DFT results

Co3Ni (I4/mmm) by r2SCAN -> highest zone-centre vibrational wavenumber excluding the longitudinal-optical (LO) shift 265 cm^-1
rhombohedral Ba<sub>3</sub>Nb<sub>2</sub>Mo<sub>2</sub>O<sub>12</sub> (#166) by PBEsol -> highest zone-centre vibrational wavenumber excluding the longitudinal-optical (LO) shift 799 cm^-1